Formula  Symmetry  Case  Functional  Remark  Work function [eV]
Au₂Al  Pnma  (100) slab, 13.6 Å slab  DFT (r2SCAN)  -  4.65
RuRh₂Pd  P4/mmm  (110) slab, 3.8 Å slab  optB88-vdW  -  5.09
HfZrAg  P4/nmm  (100) slab, 7.7 Å slab  hybrid DFT (HSE06)  -  3.36
Mg₂Ir₃Zn₆  -  film, in (100) orientation,, around 9 Å in thickness, indices relative to the ordered structure's axes  BEEF-vdW  -  4.15
PtPd₂Au  C2/m  (112̄0) slab, 8.3 Å slab  vdW-DF2  -  5.15
Nb3WSe8  Cm  sheet, 2 layers  DFT (r2SCAN)  -  5.62
BaSr4Ca  P4/mmm  (110) surface, 13.3 Å film  rev-vdW-DF2  doubtful: the cells may differ in a second way, such as a distortion that only some of them made, so their differences needn't come from the stated change  2.63
LuPb2  I4/mmm  (001) surface, 11.0 Å film  DFT-PBEsol  -  4.36